DFT results

Ag<sub>3</sub>InSn<sub>2</sub> (space group P6/mmm) was studied in DFT-PBEsol, where its density of states within about 0.2 eV of the Fermi energy equals 0.348 states/eV per atom, its G<sub>H</sub> equals 17.22 GPa, its polycrystalline Young's modulus (Hill) equals 47.73 GPa, its c<sub>11</sub> equals 105.0 GPa, its c<sub>12</sub> equals 59.80 GPa and its c<sub>13</sub> equals 51.47 GPa. CoPd<sub>2</sub>PtTe<sub>6</sub> (space group R-3) (1.5 GPa) was studied in DFT-r2SCAN, where its atomic volume equals 22.8 A^3/atom.